Computed values

Within DD-PBE0 + transition-state theory with r²SCAN prefactors, an O vacancy in amorphous In-Ga-Zn oxide (In:Ga:Zn = 3:2:1) (174-atom sample no. 2) (remark: a learned potential made the glass; not checked against measurements; the highest saddle's energy is only estimated; corrected for the glass's own relaxation) is found to have an activation energy of the defect's diffusivity (charge +2, 100 to 400 °C) of 1.45 eV and a log10 of the diffusivity's Arrhenius prefactor in cm²/s (charge +2, 100 to 400 °C) of -0.5.
Within HSE06 on r²SCAN geometries, a Zn atom (neighbours O at 1.85, 1.89 and 1.95 Å; nearest metal Zn at 2.57 Å; 2.62 Å from the defect) at an O vacancy (charge +2; the missing O was bonded to 1 Ga and 3 Zn; nearest metals Zn at 2.1 Å, Ga at 2.3 Å, Zn at 2.5 Å, Zn at 2.6 Å and Zn at 3.1 Å) in amorphous In-Ga-Zn oxide (In:Ga:Zn = 1:3:6) (remark: such values missed their lab check; a learned potential made the glass; includes a lasting rearrangement of the glass) is found to have a quadrupole coupling C_Q of ⁶⁷Zn of 48.9 MHz and a field-gradient asymmetry η of 0.54.
the vapor-phase oxidative addition (OA) step RhCl(CO) + SiH$_2$Cl$_2$ → RhH(SiHCl$_2$)Cl(CO) was studied in ωB97X-D3(BJ), where its Hirshfeld charge on the Rh in the first reactant equals 0.40 e, its Si-H distance (reacting bond in the second reactant) equals 1.47 Å, its Si-H Mayer bond order (reacting bond in the second reactant) equals 0.94 and its Hirshfeld charge on the Si in the second reactant equals 0.35 e.
Within optB88-vdW//rev-vdW-DF2, the dissociation of adsorbed CCC to adsorbed C2 and C on the Si termination of PtSi(011) (cell with b < a < c) (remark: not checked against measurements; the surface itself rearranges) is found to have a reaction energy (each species adsorbed separately) of 1.88 eV.
Within r²SCAN ΔSCF on r²SCAN+rVV10 geometries, an O atom (bonded to H and C, and to Hf of the surface; donating an H bond to O) of intact adsorbed acetic acid on bare monoclinic HfO2(001) (coverage 0.95 per nm²) (remark: its lab check passed, but had no case like this; the surface is metastable, as it has a lower form; at best metastable, as a reacted form is lower; a bond of the surface opens) is found to have a core-level O 1s binding energy (from the vacuum level of the adsorbate-free surface, calibrated to one measured line) of 538.70 eV, a core-level O 1s binding-energy shift (relative to the substrate's own line) of 2.65 eV, an initial-state part of the O 1s shift (relative to the substrate's own line) of 1.49 eV and a final-state (screening) part of the O 1s shift (relative to the substrate's own line) of 1.16 eV.
Within hybrid DFT (HSE06), F on O's site next to Mg on Si's site in alpha-quartz SiO2 in P3221 (charge 0, spin 1/2, about C1 symmetry, nucleus: O with 2 Si at 1.60 to 1.63 Å, 2.54 Å from the atom with the most spin) (remark: HSE06, which gave the structure, may spread the hole too far) is found to have an isotropic ¹⁷O hyperfine coupling a of -1.98 MHz, an axial ¹⁷O hyperfine coupling b (A∥ = a + 2b) of -9.04 MHz, a quadrupole coupling eQVzz/h of ¹⁷O of -5.12 MHz, a field-gradient asymmetry η of 0.32, a net spin on the atom (in its Voronoi cell) of 0.047 electrons and a net s spin on the atom (in its PAW sphere) of 0.001 electrons.
Within LAK on r²SCAN geometries, an In atom (bonded to 5 O; 3.65 Å from the defect) at an O vacancy (charge 0; the missing O was bonded to 1 Ga and 2 Zn; nearest metals Zn at 1.5 Å, Ga at 1.7 Å, Zn at 1.9 Å, Zn at 3.2 Å and Zn at 3.5 Å) in a-InGaZnO$_4$ cooled at a rate of 3 × 10¹² K/s (remark: such values missed their lab check, which had only other elements; a learned potential made the glass) is found to have a quadrupole coupling C_Q of ¹¹⁵In of 239 MHz.
a (100) slab in vacuum with 5 cation layers cleaved from bulk rock-salt MgO (space group Fm-3m) (zero adsorbate coverage) was studied in PBEsol on r²SCAN+rVV10 geometries (remark: not checked against measurements), where its surface energy (mean of both faces) equals 1.00 J/m2, its energy relative to the bulk rock salt (Fm-3m) phase equals 218.5 meV per cation and its magnitude of the difference between its faces' vacuum levels equals 0.00 eV.
BaCd$_{11}$ in I4$_1$/amd, no. 141 (DFT-r2SCAN optimised crystal structure) was studied in hybrid DFT (HSE06), where its product ρλ of resistivity and mean free path (constant mean free path, along a) equals 28.7 ×10⁻¹⁶ Ω m², its product ρλ of resistivity and mean free path (constant mean free path, along c) equals 34.8 ×10⁻¹⁶ Ω m² and its product ρλ of resistivity and mean free path (constant mean free path, from the conductivity's mean over directions) equals 30.5 ×10⁻¹⁶ Ω m².
Within RPBE, H$_2$O$_2$ adsorbed on TiN(111) with O occupying all sites of the next N layer (coverage 1.08 per nm², reacted: split into 2 × OH (on Ti), 1 O-O bond opened) (remark: not checked against measurements; an idealized termination; other products may be lower) is found to have a reactive adsorption energy from the gas (negative if exothermic) of -4.29 eV.
Within ωB97M-V/SMD//B3LYP-D4 with no outer waters, the solute C$_2$H$_6$O$_2$ in liquid H2O (singlet, protonated at alcohol O ×2; ligand, in any protonation state: ethylene glycol) is found to have a HOMO energy of -10.149 eV, a LUMO energy (may be a diffuse state) of 1.141 eV, a continuum solvation energy of -40.4 kJ/mol and a dipole moment of 3.26 D.
the reaction MoCp(NO)* → Mo(Cp)* + NO* on Mo(110) was studied in harmonic transition-state theory on optB88-vdW//rev-vdW-DF2 (remark: the same calculation in rev-vdW-DF2 missed its lab check on barriers; only an estimate, as no saddle converged), where its log10 of the forward rate constant in s⁻¹ (200 °C) equals 3.4, its log10 of the forward rate constant in s⁻¹ (300 °C) equals 5.1, its log10 of the forward rate constant in s⁻¹ (400 °C) equals 6.4 and its log10 of the backward rate constant in s⁻¹ (300 °C, per site at unit coverages) equals 6.9.